amorphous SiO2 surface with an OH density of 4.1 nm⁻², reaction O-H* + MoO2Cl2 → O-MoO2Cl* + HCl at a full inhibitor layer of 1,2,4-triazole (bound by triazole + OH* → C2H2N3* + H2O; 3.4 per nm²), less one molecule per cell,, lateral cell area 1.45 nm², under 10 Pa of gas; transition-state theory on rev-vdW-DF2//r2SCAN+rVV10 (remark: not checked against measurements; one patch of a glass that a learned potential made; the slab has a lower form; with estimated vibrations); k_B T² d ln k/dT for the reaction from the adsorbed state at 400 °C: 0.90 eV; log10(k/s⁻¹) from the adsorbed state at 400 °C: 6.5; log10 of the reactive sticking coefficient at 400 °C: -4.3